When an AP-stacked MoS2/WS2 vdW heterobilayer (bottom → top, AbA CbC) (stacking read from the bottom up, capitals denote anions, lattice-matched by strain, electrostatically doped in a symmetric double-gate geometry, carrier temperature 300 K, ions clamped) is calculated with LDA (remark: not checked against measurements), the electronic free energy relative to AbA BaB stacking with 3×10¹³ electrons per cm² is 28.85 meV per unit cell.
When an AP-stacked WSe2/MoSe2 vdW heterobilayer (bottom → top, AbA CbC) (stacking read from the bottom up, capitals denote anions, lattice-matched by strain, electrostatically doped in a symmetric double-gate geometry, carrier temperature 300 K, ions clamped) is calculated with r2SCAN+rVV10 (remark: not checked against measurements), the electronic free energy relative to AbA BaB stacking with 3×10¹³ electrons per cm² is 21.94 meV per unit cell.